| formula | symmetry | case | method | remark | result |
|---|---|---|---|---|---|
| BP | P6₃/mmc, no. 194 | nanosheet, 1-layer | rSCAN | - | valence band maximum below the vacuum level 5.33 eV |
| hafnium sulfide Hf₂S | P6₃/mmc, no. 194 | (10-10) slab, t_film = 8.8 Å | PET-OMAD-S (machine-learned potential) | - | surface energy per unit area 1.97 J m-2 |
| magnesium tin sulfide Mg₂SnS₃ | Immm, no. 71 | (010) slab, t_film = 8.2 Å | GGA-PBE | - | electron affinity (EA) 3.45 eV |
| BiSbSe3 | Pnma | - | PW91 | doubtful: it includes the strain energy of another functional's geometry | E_form -0.31 eV atom⁻¹ |
| indium lead telluride InPb₄Te₅ | I4/mmm, no. 139 | (110) slab, t_film = 12.8 Å | GGA-PBE | doubtful: it includes the strain energy of another functional's geometry | surface energy per unit area 0.15 J m-2 |
| ScFeGe | P31m | neutral Fe vacancy, 27-atom cell, from the pure elements | GGA-PBE | - | formation enthalpy 0.92 eV |
| Al(001) slab | - | t_film = 14.1 Å | GGA-PBEsol | - | D(E) averaged from about 0.2 eV below to about 0.2 eV above EF 0.449 states/eV per atom |
| titanium lead sulfide TiPb₂S₆ | P-3m1, no. 164 | In_Pb, 1 of 8 replaced | LDA | doubtful: it includes the strain energy of another functional's geometry | substitution energy E_sub -0.82 eV |
| B2 CoAl(110) slab | Pm-3m, no. 221 | t_film = 7.9 Å | r²SCAN | - | D(E) averaged from about 0.2 eV below to about 0.2 eV above EF 0.577 states/eV per atom |
| trigonal BaSi₂(11-20) slab | P-3m1, no. 164 | t_film = 4.1 Å | GGA-PBE | doubtful | average nearest-neighbor distance ⟨dNN⟩ 2.719 Å; smallest interatomic separation 2.291 Å |
| InAl4As3Sb2 | Cm | - | HSE06 | - | calculated band gap 1.17 eV |
| SnGeS₂ | Pmc2₁, no. 26 | nanosheet, 1-layer | HSE06@PBE | - | calculated minimum direct energy gap 2.307 eV |
| cobalt copper silicide CoCuSi₄ | R-3m, no. 166 | Fe_Co, 1 of 4 replaced | PW91 | doubtful: it includes the strain energy of another functional's geometry | substitution energy E_sub 0.06 eV |
| HfZrTiN3 | Imm2 | - | PET-MAD-S 1.6 (machine-learned potential) | without LO-TO splitting | highest-frequency Γ mode without LO–TO splitting 548 cm⁻¹ |
| scandium indium aluminum oxide ScInAl₂O₆ | R3, no. 146 | - | PW91 | - | E_mix (ref. ScAlO₃ and InAlO₃, both R3c) 4.495 meV/atom |
| intermetallic WMoCuAl₅ | P4/mmm, no. 123 | Cu_W⁰, 32-site supercell | GGA-PBEsol | - | D(E) averaged from about 0.4 eV below to about 0.4 eV above EF 0.229 states/eV per atom |
| BaSrF₂I₂ | R-3m, no. 166 | Cs_Ba, 1 of 4 replaced | LDA | doubtful: the moment doesn't fit the electron count, so bands are partly filled on this k-mesh | net spin magnetisation per cell 0.537 μB; maximum atom-resolved spin moment 0.078 μB |
| Sr2AgO4 | I4/mmm | (001) surface, 18.7 Å film | vdW-DF | - | workfunction 4.04 eV |
| LaLuY2N3F3 | Pm | - | PET-MAD-S 1.6 (machine-learned potential) | doubtful: the cell and its end members may not have kept one structure | E_mix (ref. La₂Y₂N₃F₃ and Lu₂Y₂N₃F₃, both Pm) 8.010 meV/atom |
| calcium beryllium arsenide CaBe₂As₂ | P-3m1, no. 164 | - | HSE06@PBE | - | calculated minimum direct energy gap 2.259 eV |
| intermetallic MgPb(001) slab | Pmma, no. 51 | t_film = 21.4 Å | GGA-PBEsol | - | workfunction 3.89 eV |
| gallium telluride GaTe | - | Te_Ga⁰ (site 3 of 3) in a sheet, 36-site supercell | GGA-PBE | doubtful | valence band maximum below the vacuum level 4.69 eV |
| cesium gallium rhenium oxide CsGaRe₂O₆ | P4/mmm, no. 123 | Nb_Re, 1 of 6 replaced | GGA-PBEsol | doubtful | substitution energy E_sub -3.99 eV |
| YRu2Si2 | I4/mmm | (100) surface, 8.3 Å film | GGA-PBE | - | workfunction 4.40 eV |